Simulation summary

formula  space group  system  method  remark  result  measured
monoclinic SnIn2Au6  C2/m, monoclinic  -  BEEF-vdW  -  DOS within ~0.2 eV of EF 0.316 states/eV per atom  -
Zr2NbReS8  Imm2  -  r2SCAN+D3(BJ)  doubtful: the average over energy may be far from the value at the Fermi level itself, and can even change the other way  DOS within ~0.4 eV of EF 0.302 states/eV per atom  -
trigonal TlAu6La2  P-3m1, trigonal  -  HISS  -  V/N 23.0 Å³/atom  -
Fe3Pd3Mn2  Pmmm  -  TPSS  not the ground state  magnetic moment per atom 2.08 μ_B/atom  -
orthorhombic Sn3Pb3Cd2S8  Pmm2, orthorhombic  uniaxial strain ε = +1% along [100]  r2SCAN0  -  calculated min. direct gap 0.905 eV  -
tetragonal BeMg3N2O  P4/mmm, tetragonal  -  CHGNet 0.3.0 (machine-learned potential)  -  V/N 10.4 Å³/atom  -
orthorhombic TlCo5F12  Cmmm, orthorhombic  -  r²SCAN  -  magnetic moment per atom 0.14 μ_B/atom  -
tetragonal Ga2CdPtBa  I-4m2, tetragonal  uniaxial strain ε = -2.25% along [110]  LDA  -  DOS within ~0.2 eV of EF 0.652 states/eV per atom  -
hexagonal CoFe3Nb2  P63/mmc, hexagonal  P = 8 GPa  MACE-MPA-0 (machine-learned potential)  -  V/N 12.6 Å³/atom  -
Nb2Mo2S7Se  P3m1  -  r2SCAN+D3(BJ)  -  V/N 18.9 Å³/atom  -
trigonal Al6Eu2CaGe6  P-31m, trigonal  (0001) biaxial strain, ε = -3%  r²SCAN  -  DOS within ~0.4 eV of EF 0.823 states/eV per atom; spin polarization near the Fermi level 90.29 %; highest spin moment of any atom 6.485 Bohr magnetons  -
rock-salt TaC  Fm-3m, cubic  (001) biaxial strain, ε = +1.6%  r²SCAN  -  density ρ 13.99 g/cm3; average nearest-neighbour interatomic distance 2.224 Å; minimum first-shell distance around C 2.224 Å; maximum distance from C to its first-shell neighbors 2.270 Å; lattice strain Δd/d0 of the (001) planes -0.459 %  unstrained TaC (fcc, Fm-3m): density = 14.48 g/cm³